Simulation summary

transition-state theory on r²SCAN+rVV10 run on amorphous SiO₂ film surface with an areal OH density of 4.1/nm², reaction [C2H3O2]* + CoCp(CO)2 → [C2H3O2]Co(C5H5)(CO)* + CO (CoCp(CO)2 = dicarbonyl(cyclopentadienyl)cobalt) at a full inhibitor layer of acetic acid (bound by AcOH + OH* → C2H3O2* + H2O; 3.4 per nm²), less one molecule per cell,, 1.45 nm² cell, gas at 10 Pa (remark: not checked against measurements; a structure isn't fully relaxed; an unconfirmed saddle; one patch of a glass that a learned potential made; the slab has a lower form; with estimated vibrations) finished: log10 of the net rate per site in s⁻¹, ignoring competing reactions (150 °C) = -15.1, log10 of the net rate per site in s⁻¹, ignoring competing reactions (250 °C) = -12.3, log10 of the net rate per site in s⁻¹, ignoring competing reactions (350 °C) = -10.4
transition-state theory on optB88-vdW//r²SCAN+rVV10 run on clean distorted cubic-phase TaN(100), reaction MoCl5 → MoCl4* + Cl* at a full inhibitor layer of pyridine (bound by pyridine → C5H4N* + ½ H2; 5.2 per nm²), 1.54 nm² cell, gas at 10 Pa (remark: not checked against measurements; a product has no bond to the surface, and might desorb; each molecule is taken to wait as the bound ion; from a constrained structure, not a true saddle; its electronic state is in doubt; the adsorbed precursor is ionized, so this holds only at about one per cell; the ideal slab's distortion is peculiar to this cell; the product can fall back, so it assumes a further step that takes 1 s; the reference layer relaxed to a lower form; with estimated vibrations) finished: log10 of the net rate per site in s⁻¹, ignoring competing reactions (250 °C) = -13.3, log10 of the net rate per site in s⁻¹, ignoring competing reactions (400 °C) = -11.0, log10 of the net rate per site in s⁻¹, ignoring competing reactions (550 °C) = -9.6
transition-state theory on rev-vdW-DF2//r²SCAN+rVV10 run on OH-covered wurtzite CoO(0001) (5.7 bridging OH/nm²) as a model for the native oxide on Co, reaction Ru(tmm)(CO)3 → Ru(tmm)(CO)2* + CO (Ru(tmm)(CO)3 = tricarbonyl(trimethylenemethane)ruthenium) at a full inhibitor layer of butylphosphonic acid (bound by BuPO3H2 → PC4H10O3* + H*; 2.8 per nm²), 1.40 nm² cell, gas at 10 Pa (remark: not checked against measurements; a product has no bond to the surface, and might desorb; this method nearly closes the oxide's gap; with estimated vibrations) finished: log10 of the net rate per site in s⁻¹, ignoring competing reactions (150 °C) = -23.1, log10 of the net rate per site in s⁻¹, ignoring competing reactions (250 °C) = -18.8, log10 of the net rate per site in s⁻¹, ignoring competing reactions (350 °C) = -15.9
transition-state theory on rev-vdW-DF2//r²SCAN+rVV10 run on clean (0001) facet of Ru, reaction Ru(acac)3 → Ru(acac)2* + acac* (Ru(acac)3 = tris(acetylacetonato)ruthenium) at a full inhibitor layer of butanethiol (bound by BuSH → C4H9S* + ½ H2; 5.7 per nm²), 1.57 nm² cell, gas at 10 Pa (remark: not checked against measurements; a surface atom is drawn up, over an unknown barrier; from a constrained structure, not a true saddle; the final products' energy is unknown; with estimated vibrations) finished: log10 of the net rate per site in s⁻¹, ignoring competing reactions (150 °C) = -81.5, log10 of the net rate per site in s⁻¹, ignoring competing reactions (250 °C) = -67.3, log10 of the net rate per site in s⁻¹, ignoring competing reactions (350 °C) = -57.7
transition-state theory on r²SCAN+rVV10 run on TiN (100), bare, reaction [C6H5N]H* + Y(MeCp)3 → [C6H5N]Y(MeCp)2* + MeCpH (Y(MeCp)3 = tris(methylcyclopentadienyl)yttrium) at a full inhibitor layer of aniline (bound by aniline → C6H6N* + ½ H2; 4.5 per nm²), 1.78 nm² cell, gas at 10 Pa (remark: not checked against measurements; from a constrained structure, not a true saddle; the final products' energy is unknown; with estimated vibrations) finished: log10 of the net rate per site in s⁻¹, ignoring competing reactions (150 °C) = -58.1, log10 of the net rate per site in s⁻¹, ignoring competing reactions (250 °C) = -47.2, log10 of the net rate per site in s⁻¹, ignoring competing reactions (350 °C) = -39.8
transition-state theory on r²SCAN+rVV10 run on clean (110) facet of W, reaction Hf(NMe2)4 → C8H23HfN4* + H* (by C-H scission; Hf(NMe2)4 = tetrakis(dimethylamido)hafnium) at a full inhibitor layer of (tert-butyl)(dimethylamino)dimethylsilane (bound by SiMe2(tBu)(NMe2) → SiC8H20N* + ½ H2; 2.0 per nm²), less one molecule per cell,, 1.48 nm² cell, gas at 10 Pa (remark: not checked against measurements; an unconfirmed saddle; with estimated vibrations) finished: log10 of the net rate per site in s⁻¹, ignoring competing reactions (150 °C) = 3.1, log10 of the net rate per site in s⁻¹, ignoring competing reactions (250 °C) = 1.3, log10 of the net rate per site in s⁻¹, ignoring competing reactions (350 °C) = 0.0
transition-state theory on optB88-vdW//r²SCAN+rVV10 run on disordered RuO2 layer on Ru(0001), with 3.8 OH per nm² (a model of ruthenium's native oxide), reaction O-H* + Ru(EtCp)2 → O-Ru(EtCp)* + EtCpH (Ru(EtCp)2 = bis(ethylcyclopentadienyl)ruthenium), 1.57 nm² cell, gas at 10 Pa (remark: r2SCAN+rVV10 missed its lab check on sticking probabilities; a by-product's leaving isn't counted; a lower path may exist; an upper limit; its electronic state is in doubt; one patch of a glass that a learned potential made; the product can fall back, so it assumes a further step that takes 1 s; with estimated vibrations) finished: log10 of the net rate per site in s⁻¹, ignoring competing reactions (150 °C) = -7.1, log10 of the net rate per site in s⁻¹, ignoring competing reactions (250 °C) = -5.0, log10 of the net rate per site in s⁻¹, ignoring competing reactions (350 °C) = -3.9, log10 of the net rate per site in s⁻¹, ignoring competing reactions (450 °C) = -3.2
transition-state theory on optB88-vdW//r²SCAN+rVV10 run on amorphous HfO₂ film surface with an areal OH density of 6.7/nm², reaction O-H* + HfI4 → O-HfI3* + HI at a full inhibitor layer of (dimethylamino)trimethylsilane (bound by SiMe3(NMe2) + H* → SiC3H9* + C2H7N; 2.5 per nm²), less one molecule per cell,, 1.19 nm² cell, gas at 10 Pa (remark: not checked against measurements; a higher saddle may lie on the way; a lower path may exist; from a constrained structure, not a true saddle; one patch of a glass that a learned potential made; the rate leaves out the wait in a deeper state, so may be far too fast; the top may be a constrained point on the way into the layer; with estimated vibrations) finished: log10 of the net rate per site in s⁻¹, ignoring competing reactions (150 °C) = 3.4
transition-state theory on optB88-vdW//r²SCAN+rVV10 run on (2×1)-reconstructed Si(100) with each dimer capped by one NH₂ and one H (NH₂ groups all on the same side of the row), reaction [C4H9S]* + MoO2Cl2 → Cl* + [C4H9S]MoO2Cl at a full inhibitor layer of butanethiol (bound by BuSH + NH2* → C4H9S* + NH3; 3.4 per nm²), 1.18 nm² cell, gas at 10 Pa (remark: not checked against measurements; an unconfirmed saddle; with estimated vibrations) finished: log10 of the net rate per site in s⁻¹, ignoring competing reactions (250 °C) = -9.5, log10 of the net rate per site in s⁻¹, ignoring competing reactions (400 °C) = -7.9, log10 of the net rate per site in s⁻¹, ignoring competing reactions (550 °C) = -6.8
transition-state theory on r²SCAN+rVV10 run on Ge(100)-(2×1), with one H on each dimer atom, reaction Ge-H* + HfCl4 → Ge-Cl* + HfHCl3, 1.28 nm² cell, gas at 10 Pa (remark: this method missed its lab check on sticking probabilities) finished: log10 of the net rate per site in s⁻¹, ignoring competing reactions (150 °C) = -10.6, log10 of the net rate per site in s⁻¹, ignoring competing reactions (250 °C) = -7.9, log10 of the net rate per site in s⁻¹, ignoring competing reactions (350 °C) = -6.4, log10 of the net rate per site in s⁻¹, ignoring competing reactions (450 °C) = -5.4
transition-state theory on rev-vdW-DF2//r²SCAN+rVV10 run on Si₀.₅Ge₀.₅(100) with Si-OH and Ge-H on every dimer, zigzagging between the two sides of the row, reaction O-[C3H9Si]* + MoO2Cl2 → O-MoOCl2(O[C3H9Si])* at a full inhibitor layer of (dimethylamino)trimethylsilane (bound by SiMe3(NMe2) + H* → SiC3H9* + C2H7N; 3.3 per nm²), less one molecule per cell,, 1.22 nm² cell, gas at 10 Pa (remark: not checked against measurements; one random arrangement of the alloy; the product can fall back, so it assumes a further step that takes 1 s; with estimated vibrations) finished: log10 of the net rate per site in s⁻¹, ignoring competing reactions (250 °C) = -12.5, log10 of the net rate per site in s⁻¹, ignoring competing reactions (400 °C) = -12.9, log10 of the net rate per site in s⁻¹, ignoring competing reactions (550 °C) = -13.2
transition-state theory on rev-vdW-DF2//r²SCAN+rVV10 run on bare Mo(110), reaction InCp → C5H4In* + H* (by C-H scission; InCp = (cyclopentadienyl)indium) at a full inhibitor layer of butanethiol (bound by BuSH → C4H9S* + ½ H2; 5.9 per nm²), 1.54 nm² cell, gas at 10 Pa (remark: not checked against measurements; from a constrained structure, not a true saddle; the inhibitors move aside, over an unknown barrier; the top may be a constrained point on the way into the layer; with estimated vibrations) finished: log10 of the net rate per site in s⁻¹, ignoring competing reactions (150 °C) = -36.5, log10 of the net rate per site in s⁻¹, ignoring competing reactions (250 °C) = -29.6, log10 of the net rate per site in s⁻¹, ignoring competing reactions (350 °C) = -24.8
transition-state theory on ωB97M-V//r²SCAN+rVV10 run on F/NH-terminated amorphous Si₃N₄ (4.3 F nm⁻², 4.3 NH nm⁻²), reaction Hf(MeCp)2Me(OMe) → Hf(MeCp)2(OMe)* + Me* (opening one of the surface's Si-N bonds; Hf(MeCp)2Me(OMe) = methoxo(methyl)bis(methylcyclopentadienyl)hafnium), 1.16 nm² cell, gas at 10 Pa (remark: r2SCAN+rVV10 missed its lab check on sticking probabilities; its edge-sharing tetrahedra may be unusually reactive; one patch of a glass that a learned potential made; the product can fall back, so it assumes a further step that takes 1 s; the saddle may be that of another motion; the slab has a lower form; with estimated vibrations) finished: log10 of the net rate per site in s⁻¹, ignoring competing reactions (150 °C) = -7.9, log10 of the net rate per site in s⁻¹, ignoring competing reactions (250 °C) = -7.2, log10 of the net rate per site in s⁻¹, ignoring competing reactions (350 °C) = -7.4, log10 of the net rate per site in s⁻¹, ignoring competing reactions (450 °C) = -8.7
transition-state theory on r²SCAN+rVV10 run on hydroxylated monoclinic ZrO2(-111), with 4.5 bridging OH per nm², carrying the product of O-H* + RuCpEt(CO)2 → O-RuEt(CO)2* + CpH, reaction RuEt(CO)2* + H2 → RuH(CO)2* + C2H6, 1.33 nm² cell, gas at 10 Pa (remark: not checked against measurements; a higher saddle may lie on the way; the reference surface relaxed to a lower form) finished: log10 of the net rate per site in s⁻¹, ignoring competing reactions (150 °C) = -4.5, log10 of the net rate per site in s⁻¹, ignoring competing reactions (250 °C) = -3.3, log10 of the net rate per site in s⁻¹, ignoring competing reactions (350 °C) = -2.4, log10 of the net rate per site in s⁻¹, ignoring competing reactions (450 °C) = -1.8
transition-state theory on HSE06-D3(BJ)//r²SCAN+rVV10 run on O-bound tris(dimethylamido)molybdenum fragment from the reaction of Mo(NMe2)4 with surface O-H (byproduct HNMe2) on amorphous TiO₂ having 4.1 OH per nm², reaction Mo(NMe2)3* + H2 → MoH(NMe2)2* + HNMe2, 1.46 nm² cell, gas at 10 Pa (remark: not checked against measurements; a lower path may exist; its electronic state is in doubt; one patch of a glass that a learned potential made; the precursor's own reaction is doubtful; the product can fall back, so it assumes a further step that takes 1 s) finished: log10 of the net rate per site in s⁻¹, ignoring competing reactions (150 °C) = -10.0, log10 of the net rate per site in s⁻¹, ignoring competing reactions (250 °C) = -6.9, log10 of the net rate per site in s⁻¹, ignoring competing reactions (350 °C) = -4.8, log10 of the net rate per site in s⁻¹, ignoring competing reactions (450 °C) = -3.3
transition-state theory on ωB97M-V//r²SCAN+rVV10 run on a-Si₂N₂O (NH₂: 1.7 nm⁻², OH: 3.4 nm⁻², NH: 3.4 nm⁻²), reaction O-H* + Hf(NMe2)4 → O-Hf(NMe2)3* + HNMe2 (Hf(NMe2)4 = tetrakis(dimethylamido)hafnium) at a full inhibitor layer of (dimethylamino)trimethylsilane (bound by SiMe3(NMe2) + H* → SiC3H9* + C2H7N; 2.5 per nm²), less one molecule per cell,, 1.18 nm² cell, gas at 10 Pa (remark: not checked against measurements; its edge-sharing tetrahedra may be unusually reactive; one patch of a glass that a learned potential made; the slab has a lower form; with estimated vibrations) finished: log10 of the net rate per site in s⁻¹, ignoring competing reactions (150 °C) = -1.7, log10 of the net rate per site in s⁻¹, ignoring competing reactions (250 °C) = -2.7, log10 of the net rate per site in s⁻¹, ignoring competing reactions (350 °C) = -3.3
transition-state theory on rev-vdW-DF2//r²SCAN+rVV10 run on clean (111) facet of Cu, reaction [C4H9S]* + Ru(EtCp)(dmpd) → dmpd* + [C4H9S]Ru(EtCp) (Ru(EtCp)(dmpd) = (2,4-dimethylpentadienyl)(ethylcyclopentadienyl)ruthenium) at a full inhibitor layer of butanethiol (bound by BuSH → C4H9S* + ½ H2; 6.1 per nm²), less one molecule per cell,, 1.48 nm² cell, gas at 10 Pa (remark: not checked against measurements; an inhibitor lifts off the surface, over an unknown barrier; from a constrained structure, not a true saddle; its electronic state is in doubt; the final products' energy is unknown; with estimated vibrations) finished: log10 of the net rate per site in s⁻¹, ignoring competing reactions (150 °C) = -55.0, log10 of the net rate per site in s⁻¹, ignoring competing reactions (250 °C) = -44.7, log10 of the net rate per site in s⁻¹, ignoring competing reactions (350 °C) = -37.7
transition-state theory on rev-vdW-DF2//r²SCAN+rVV10 run on H/Co(0001) (θ = 1 ML, fcc hollows), reaction MoO2Cl2 → MoO2Cl* + Cl*, 0.84 nm² cell, gas at 10 Pa (remark: this method missed its lab check on sticking probabilities; an unconfirmed saddle; another reaction may be faster; the product can fall back, so it assumes a further step that takes 1 s; with estimated vibrations) finished: log10 of the net rate per site in s⁻¹, ignoring competing reactions (150 °C) = -24.7, log10 of the net rate per site in s⁻¹, ignoring competing reactions (250 °C) = -22.4, log10 of the net rate per site in s⁻¹, ignoring competing reactions (350 °C) = -20.7, log10 of the net rate per site in s⁻¹, ignoring competing reactions (450 °C) = -19.5
transition-state theory on r²SCAN+rVV10 run on hydroxylated wurtzite ZnO(0001), with 5.6 bridging OH per nm², reaction [C6H5N]H* + Hf(NMe2)4 → [C6H5N]Hf(NMe2)3* + HNMe2 (Hf(NMe2)4 = tetrakis(dimethylamido)hafnium) at a full inhibitor layer of aniline (bound by aniline + OH* → C6H6N* + H2O; 4.9 per nm²), 1.44 nm² cell, gas at 10 Pa (remark: not checked against measurements; from a constrained structure, not a true saddle; the final products' energy is unknown; the polar slab has an unscreened field; with estimated vibrations) finished: log10 of the net rate per site in s⁻¹, ignoring competing reactions (150 °C) = -88.5, log10 of the net rate per site in s⁻¹, ignoring competing reactions (250 °C) = -73.0, log10 of the net rate per site in s⁻¹, ignoring competing reactions (350 °C) = -62.5
transition-state theory on rev-vdW-DF2//r²SCAN+rVV10 run on amorphous MoO₃ with 4.1 OH/nm² (model of the native oxide on Mo), reaction C4H10O3P* + H2O → BuPO3H2 + OH* at a full inhibitor layer of butylphosphonic acid (bound by BuPO3H2 + OH* → PC4H10O3* + H2O; 3.4 per nm²), 1.46 nm² cell, gas at 10 Pa (remark: r2SCAN+rVV10 missed its lab check on layers' densities and losses; from a constrained structure, not a true saddle; one patch of a glass that a learned potential made; with estimated vibrations) finished: log10 of the net rate per site in s⁻¹, ignoring competing reactions (150 °C) = -8.3, log10 of the net rate per site in s⁻¹, ignoring competing reactions (250 °C) = -6.1, log10 of the net rate per site in s⁻¹, ignoring competing reactions (350 °C) = -4.6, log10 of the net rate per site in s⁻¹, ignoring competing reactions (450 °C) = -3.5
transition-state theory on r²SCAN+rVV10 run on clean (110) facet of Ta, reaction MoCl5 → MoCl4* + Cl* at a full inhibitor layer of aniline (bound by aniline → C6H6N* + ½ H2; 2.4 per nm²), 1.23 nm² cell, gas at 10 Pa (remark: not checked against measurements; a product has no bond to the surface, and might desorb; the adsorbed precursor is ionized, so this holds only at about one per cell; the product can fall back, so it assumes a further step that takes 1 s; with estimated vibrations) finished: log10 of the net rate per site in s⁻¹, ignoring competing reactions (250 °C) = 4.1, log10 of the net rate per site in s⁻¹, ignoring competing reactions (400 °C) = 3.9, log10 of the net rate per site in s⁻¹, ignoring competing reactions (550 °C) = 0.9
transition-state theory on optB88-vdW//r²SCAN+rVV10 run on clean C54-TiSi₂(001), reaction C4H9S* → C4H8 + SH* at a full inhibitor layer of butanethiol (bound by BuSH → C4H9S* + H*; 5.1 per nm²), 1.57 nm² cell (remark: r2SCAN+rVV10 missed its lab check on layers' densities and losses; the loss may only thin the layer; the slab has a lower form; with estimated vibrations) finished: log10 of the net rate per site in s⁻¹, ignoring competing reactions (150 °C) = -4.5, log10 of the net rate per site in s⁻¹, ignoring competing reactions (250 °C) = -1.1, log10 of the net rate per site in s⁻¹, ignoring competing reactions (350 °C) = 1.3, log10 of the net rate per site in s⁻¹, ignoring competing reactions (450 °C) = 3.0
transition-state theory on ωB97M-V//r²SCAN+rVV10 run on amorphous Al₂O₃ film surface with an areal OH density of 7.2/nm², reaction O-H* + ZnEt2 → O-ZnEt* + C2H6 (ZnEt2 = diethylzinc) at a full inhibitor layer of (dimethylamino)trimethylsilane (bound by SiMe3(NMe2) + H* → SiC3H9* + C2H7N; 2.7 per nm²), less one molecule per cell,, 1.11 nm² cell, gas at 10 Pa (remark: not checked against measurements; one patch of a glass that a learned potential made; the slab has a lower form; with estimated vibrations) finished: log10 of the net rate per site in s⁻¹, ignoring competing reactions (150 °C) = 4.4, log10 of the net rate per site in s⁻¹, ignoring competing reactions (250 °C) = 4.3, log10 of the net rate per site in s⁻¹, ignoring competing reactions (350 °C) = 4.0